[RPBE on rescaled r²SCAN geometries] cubic molybdenum (#229), isolated [110] nanowire with a diameter of 0.6 nm, made, 8-atom repeat unit (remark: not checked against measurements): excess energy over the bulk crystal (0 K) = 1.829 eV/atom, excess energy per nominal surface area (0 K) = 2.76 J/m²
[RPBE on rescaled r²SCAN geometries] Cu (Fm-3m), free-standing 0.54 nm thick (100) film, 3 atomic layers (remark: this method missed its lab check on elements' work functions): work function = 4.39 eV
[r2SCAN] V2C (Pbcn), r2SCAN structure, axes a < c < b: ballistic conductance per area (across the (001) plane) = 0.418 ×10¹⁵ S/m², ballistic conductance per area (across the (100) plane) = 0.410 ×10¹⁵ S/m², ballistic conductance per area (across the (010) plane) = 0.311 ×10¹⁵ S/m², ballistic conductance per area (across the (110) plane) = 0.379 ×10¹⁵ S/m², ballistic conductance per area (across the (101) plane) = 0.418 ×10¹⁵ S/m², ballistic conductance per area (across the (011) plane) = 0.372 ×10¹⁵ S/m²
[ωB97M-V//ωB97X-D3(BJ)] gaseous SOBr, name: bromooxosulfur (remark: not checked against measurements; a ground state's spin is unsure): adiabatic electron affinity = 2.02 eV
[scalar-relativistic Hartree-Fock] an isolated pair of neutral As and Xe atoms, lowest electronic state found, head-on collision, by centre-of-mass energy (remark: not checked against measurements): distance of closest approach (at 1 eV) = 2.935 Å, distance of closest approach (at 3 eV) = 2.442 Å, distance of closest approach (at 10 eV) = 1.889 Å, distance of closest approach (at 30 eV) = 1.552 Å, distance of closest approach (at 100 eV) = 1.206 Å, distance of closest approach (at 300 eV) = 0.926 Å
[LC-ωPBE-D3(BJ)/SMD//B3LYP-D4] Ta–O bond cleavage in TaO(OH)₂-OTaO(OH)₂ (a cluster model of Ta₂O₅) by H₂O₂ in aqueous solution with the reagent's O–O bond left intact, pathway with the entering group first bound to the metal, at 1 M etchant with 3 more explicit waters (remark: this method missed its lab check; includes the metal's uptake of water; the metal may hold too few waters; forms with a further bridge, which can be much lower, were left out): Gibbs energy of the reactant complex relative to the separated reactants (25 °C) = -69.6 kJ/mol, Gibbs energy of the first transition state relative to the separated reactants (Ta-O forms, 25 °C) = -50.8 kJ/mol, Gibbs energy of the first intermediate relative to the separated reactants (with the bond whole and a new group other than water on the metal, 25 °C) = -53.3 kJ/mol, Gibbs energy of the second intermediate relative to the separated reactants (with the bond whole and a new group other than water on the metal, 25 °C) = -75.6 kJ/mol, Gibbs energy of the third transition state relative to the separated reactants (Ta-O forms and H transfer, 25 °C) = -49.8 kJ/mol, Gibbs energy of the third intermediate relative to the separated reactants (with the bond whole and a new group other than water on the metal, 25 °C) = -104.4 kJ/mol
[r²SCAN+rVV10] hydrogenated amorphous silicon carbonitride (SiCN:H) with 21% H (modelled as Si46N32C26H28), one He atom, at one cell's lowest site, centred 2.59 Å from the nearest atom of the undisturbed glass, closest contact He to H 2.59 Å, at rest (remark: the glass is a bond-switching model): Bader charge of He = -0.01 e, largest displacement of an atom of the glass = 0.01 Å, strain energy of the glass = 0.00 eV
[PBE0-D3(BJ)] gas-phase reaction B(OEt)3 → BH(OEt)2 + MeCHO (remark: not checked against measurements): reaction enthalpy at 298 K = 189.9 kJ/mol, reaction entropy at 298 K and 1 bar = 195 J/(mol K)
[scalar-relativistic r²SCAN] an isolated pair of neutral Cl and Ti atoms, lowest electronic state found, the interaction energy over the bare nuclei's repulsion (remark: not checked against measurements): screening function (0.2 Å apart) = 0.271, screening function (0.25 Å apart) = 0.218, screening function (0.3 Å apart) = 0.173, screening function (0.35 Å apart) = 0.138, screening function (0.4 Å apart) = 0.112, screening function (0.45 Å apart) = 0.0919
[DD-r²SCAN] 4H-carborundum (#186), B-for-C substitution (B_C), ground-state structure at each charge state q (remark: not checked against measurements): lowest principal value of the elastic dipole (positive if it expands the crystal) (charge 0) = 0.6 eV, middle principal value of the elastic dipole (positive if it expands the crystal) (charge 0) = 10.3 eV, highest principal value of the elastic dipole (positive if it expands the crystal) (charge 0) = 10.3 eV
[rev-vdW-DF2//r²SCAN+rVV10] a-HfO₂ (6.7 OH/nm²), reaction O-H* + Hf(OtBu)4 → O-Hf(OtBu)3* + tBuOH (Hf(OtBu)4 = tetrakis(tert-butoxo)hafnium) at a full inhibitor layer of acetylacetone (enol) (bound by Hacac + OH* → C5H7O2* + H2O; 3.3 per nm²), less one molecule per cell,, surface cell area 1.19 nm² (remark: not checked against measurements; a surface atom is drawn up, over an unknown barrier; an unconfirmed saddle; crowded by its periodic images; one patch of a glass that a learned potential made): activation barrier (from the adsorbed state) = 1.98 eV
[HSE06-D3(BJ)//r²SCAN+rVV10 with a ωB97M-V cluster correction] Si(100)-(2×1), with one F on each dimer atom, etch step (*Ge)SiF3 + *Ge-F → *Ge + *Ge + SiF4(g) (SiF4 leaving, with a neighbour's F; once the site has reacted with 2 F2; Ge in place of three of the site's Si neighbours), 1.18 nm² cell (remark: r2SCAN+rVV10 missed its lab check on desorption): reaction energy (to the separated products) = 0.08 eV, desorption energy of the gaseous product = 0.37 eV
[RPBE on rescaled r²SCAN geometries] Zr (P63/mmc), H migration by the interstitial mechanism (remark: the same calculation in r2SCAN missed its lab check on activation energies): migration barrier for diffusion in three dimensions (without zero-point energy) = 0.42 eV, migration barrier for diffusion in three dimensions (with zero-point energy from r2SCAN) = 0.38 eV
[RPBE] a single Rh adatom at a B step (with a triangular microfacet), with Ag in every second site of its edge, of Rh(111) (remark: the same calculation in r2SCAN+rVV10 missed its lab check on metal adatoms; the adatom is metastable, as it's lower once it enters or rearranges the surface; the added element's arrangement is assumed): adsorption energy at the step's foot, from the free atom (negative if bound) = -4.304 eV
[LAK ΔSCF on r²SCAN geometries] a-InGaZnO₄ (cooling rate 3 K/ps), Ga atom (with a share of the trapped electrons; neighbours O at 1.90, 1.91 and 1.95 Å; nearest metal In at 2.73 Å; 2.55 Å from the defect) at an O vacancy holding one H (charge -1; as H on metal; the missing O was bonded to 3 Ga; nearest metals Ga at 1.9 Å, Ga at 2.4 Å, Ga at 2.5 Å, Ga at 2.7 Å and Zn at 3.4 Å) (remark: not checked against measurements; a learned potential made the glass; it may ionize in a larger cell; metals trap two of the electrons, and in HSE06 such forms are almost never as stable as charge +1; without the cell's charged background, about 0.2 eV higher per unit of positive charge): core-level Ga 2p binding-energy shift (relative to its element's mean in the defect-free film) = -0.80 eV
[PBEsol ΔSCF on r²SCAN+rVV10 geometries] bare W(110) slab, S atom (in CH3O2S; bonded to 2 O and C, and to W of the surface) of reacted MeSO3H (split into CH3O2S (on W) and OH (on W)), at a coverage of 0.88/nm² (remark: its lab check passed, but had no case like this; other products may be lower): core-level S 2p3/2 binding energy (from the Fermi level, calibrated to one measured line) = 166.30 eV
[rev-vdW-DF2 on r²SCAN+rVV10 geometries] one Al atom on free-standing monolayer 1H-MoSe2 with two neighbouring empty Se columns (remark: the same calculation in r2SCAN+rVV10 missed its lab check): binding energy (at its deepest site, against the free atom, positive if bound) = 3.58 eV, energy relative to the free atom (at the transition state for passing through) = -3.37 eV, energy relative to an adatom on the pristine sheet (at its deepest site) = -2.31 eV, energy relative to an adatom on the pristine sheet (at the transition state for passing through) = -2.11 eV
[HSE06] interstitial oxygen in amorphous indium gallium zinc oxide (In:Ga:Zn = 1:1:4), at a site where it rests at charge 0 as a peroxide ion, with O bonded to Zn at 2.02 Å, Zn at 2.06 Å, In at 2.62 Å, and O bonded to Zn at 2.03 Å, Zn at 2.05 Å, Zn at 2.10 Å, Fermi level at the conduction band minimum, against ½O2 (remark: a learned potential made the glass; not checked against measurements, and a related check on crystals missed; a single hole may be bound too weakly; one site in one model): formation energy (charge -1) = 0.28 eV
[HISS] interstitial H2O (molecular or as 2 OH) in a-In-Ga-Zn-O with In:Ga:Zn = 3:2:1 (remark: a learned potential made the glass; not checked against measurements, and a related check on crystals missed): standard deviation over sites beside voids of the energy as two hydroxyls less that as the whole molecule = 0.44 eV
[r²SCAN+rVV10] freestanding ZrO₂ membrane with (112) faces and 8 cation layers, derived from the tetragonal P42/nmc polymorph, indexed with a = 3.6 Å, b = 3.6 Å, c = 5.2 Å, coverage of 3 HF per 37 Å² on each surface (remark: not checked against measurements; it may have no barrier to the lower form; sensitive to the arrangement of H; only metastable): magnitude of the difference between its faces' vacuum levels = 0.01 eV, change in ionisation energy from the bare film (from the bulk band edge, mean of both faces) = 1.73 eV
[rev-vdW-DF2] adlayer of atomic Ti on Al-terminated γ-TiAl(110), supercell area of 1.37 nm² (remark: the surface itself rearranges): work function (18.3 per nm²) = 3.60 eV
[CCSD(T)//ωB97X-D3(BJ)] gaseous SF5, name: sulfur pentafluoride: adiabatic ionization energy = 9.55 eV, adiabatic electron affinity = 4.01 eV
[PBEsol] hexagonal tantalum disilicide (#180), randomly distributed Ta vacancies, concentration 10% on the tantalum sublattice, 3.2 per 100 sites overall: typical distance from Ta to the nearest Ta = 3.19 Å, typical distance from Ta to the nearest Si = 2.59 Å, typical distance from Si to the nearest Si = 2.54 Å
[PBEsol + Kubo-Greenwood] tetragonal Ru₂Al₃ (#139), randomly distributed Al vacancies, 20% of Al sites, equivalent to 12.0 per 100 total lattice sites, no thermal vibrations, isotropic average (remark: not checked against measurements; the lattice partly rebuilt itself on relaxing; a cell changed shape, which a film might not allow; not fully relaxed): residual resistivity = 186 μΩ cm, residual resistivity per defect concentration = 16 μΩ cm per % of sites
[ωB97M-V//ωB97X-D3(BJ)] gas-phase I-loss channel [InCl₂I]⁺ → [InCl₂]⁺ + I (remark: not checked against measurements): dissociation energy at 0 K = 1.00 eV
[LAK] orthorhombic SrPtIn₂ (#63), crystal structure from r2SCAN, cell edges a, c, b in order of increasing length: mean Fermi velocity = 7.01 ×10⁵ m/s
[ωB97X-D3(BJ)] gaseous Pd(OH), name: hydroxopalladium: harmonic wavenumber (mode 1 of 3 in ascending order) = 553 cm-1, harmonic wavenumber (mode 2 of 3 in ascending order) = 802 cm-1, harmonic wavenumber (mode 3 of 3 in ascending order) = 3860 cm-1
[HSE06 + Boltzmann transport with a constant relaxation time] tetragonal LaPd₂Sb₂ (#129), after r2SCAN structural relaxation (remark: the same calculation in r2SCAN missed its lab check on Hall coefficients for a constant mean free path): ordinary weak-field Hall coefficient at 295 K (negative if electron-like) (field along a) = 6.31 ×10⁻¹⁰ m³/C, ordinary weak-field Hall coefficient at 295 K (negative if electron-like) (field along c) = -1.61 ×10⁻¹⁰ m³/C, ordinary weak-field Hall coefficient at 295 K (negative if electron-like) (averaged over directions) = 3.67 ×10⁻¹⁰ m³/C
[binary-encounter-Bethe (BEB) theory on Hartree-Fock orbitals with an ωB97M-V threshold] gaseous AlBr2, name: aluminium dibromide (remark: not checked against measurements): peak total electron-impact ionization cross section = 11.0 Å², electron energy at the peak of the ionization cross section = 58 eV
[rev-vdW-DF2//r²SCAN+rVV10] methylated a-SiO₂ (SiOCH model) with 2.8 Si-CH₃ and 1.4 OH per nm², reaction [C2H3O2]* + RuCp2 → C5H5* + [C2H3O2]Ru(C5H5) (RuCp2 = bis(cyclopentadienyl)ruthenium) at a full inhibitor layer of acetic acid (bound by AcOH + OH* → C2H3O2* + H2O; 0.7 per nm²), surface cell area 1.45 nm² (remark: not checked against measurements; one patch of a glass that a learned potential made; the by-product is still bonded; the slab may have a lower form): reaction energy (from the separated reactants to an intermediate that still holds the by-product) = 1.97 eV
[PBE0-D3(BJ)] gas-phase reaction AlH2Cl → AlCl + H2 (remark: not checked against measurements): reaction enthalpy at 298 K = 71.0 kJ/mol, reaction entropy at 298 K and 1 bar = 105 J/(mol K)
[HSE06] substitutional nitrogen impurity (N_O) in amorphous In-Ga-Zn-O of composition In:Ga:Zn = 4:1:1, on a host O site, original nearest neighbours Ga (1.85 Å), Ga (1.87 Å) and In (2.13 Å) (remark: a learned potential made the glass; not checked against measurements, and a related check on crystals missed; a single hole may be bound too weakly; one site in one model): transition level below conduction band (+1/0) = 1.06 eV, transition level below conduction band (0/-1) = 0.27 eV, transition level above valence band (+1/0) = 1.05 eV, transition level above valence band (0/-1) = 1.84 eV